At the hybrid DFT (HSE06) level, tetragonal CsKLi<sub>4</sub>Se<sub>2</sub>S (P4/nmm) shows a calculated E<sub>g</sub> (direct) of 2.77 eV, a calculated E<sub>gap</sub> with SO coupling of 2.62 eV, a crystal density of 3.10 g/cm3 and an energy above the convex hull of competing phases of 44 meV atom⁻¹.